Computed values

The nearest metal to an H on metal at an O vacancy holding one H (charge +1) in amorphous mixed oxide of indium, gallium and zinc in the atomic proportions 1:3:2 was studied in LAK ΔSCF on r2SCAN geometries (remark: not checked against measurements; a learned potential made the glass), where its scatter (1σ) of the core-level Zn 2p binding-energy shift (over 4 sites where that is Zn) equals 0.16 eV.